Compound; Space group; System; Method; Remark; Activation energy for net-transport (non-tracer) diffusion of Al along the c axis at 300 °C [eV]; log₁₀ of the c-axis Al diffusivity for net mass transport (not the tracer diffusivity) in cm²/s at 100 °C; log₁₀ of the c-axis Al diffusivity for net mass transport (not the tracer diffusivity) in cm²/s at 300 °C; log₁₀ of the c-axis Al diffusivity for net mass transport (not the tracer diffusivity) in cm²/s at 400 °C
Al₆Re; Cmcm; 0.2 atomic percent excess rhenium; RPBE + transition-state theory with r2SCAN vibrations; "the same calculation in r2SCAN missed its lab check on diffusion in compounds; a lower path may exist"; 1.23; -19.3; -13.5; -11.9
Al3Hf; I4/mmm; 0.2 at.% excess Al, D022 structure; PBEsol + transition-state theory with r2SCAN vibrations; "the same calculation in r2SCAN missed its lab check on diffusion in compounds; a lower path may exist"; 1.98; -29.1; -19.7; -17.1